Computed values

Pt substituting for Pd (next to 3 Ir and 9 Pd) in Ir2Pd3 (space group R-3m) (1 in 21) was studied in SG4, where its DOS near EF (about ±0.4 eV) equals 1.282 states/eV per atom.